{"formula": "YNi3Zn2", "sg": "P6/mmm", "case": "without spin polarization", "xc": "r²SCAN", "compression modulus [GPa]": 135}